First-principles data

Li₂Sc₂Te₃Se (R3m) by revPBE -> volume 33 Å³/atom
LuTlPI, 2D sheet by GGA-PBEsol (remark: doubtful) -> electron affinity 3.2 eV
Nb₄C₃ (R3̄m) by GGA-PBEsol -> density of states within about 0.2 eV of the Fermi level 0.388 states/eV per atom
WGeSi (I4mm), (110) surface, 7.0 Å film by GGA-PBE -> surface energy 1.9 J/m2
Ag₃Cu₃AlSn (Pm), neutral Va_Sn center, 32-atom cell, from the pure elements by r²SCAN (remark: doubtful) -> defect formation energy 1.0 eV
HfTiO₄ (C2/m) by LDA -> calculated widest gap near the Fermi level 2.655 eV, calculated gap between filled and empty levels 2.655 eV; vs lab value: HfTiO4 (orthorhombic, Pbcn): optical gap = 3.42 eV (film, as deposited, indirect allowed transition, XPS Hf:Ti 0.48:0.52, optical absorption)
TaAlCSi (R3m) by GGA-PBEsol -> density of states within about 0.4 eV of the Fermi level 0.274 states/eV per atom
4H-SiC, Bi_Si center (site 1 of 2), 1 in 16 by GGA-PBEsol -> lattice constant a 3.125 Å, lattice constant c 10.20 Å, mean distance from the doped site to its 4 nearest neighbours 2.151 Å, change in volume per atom 4.133 %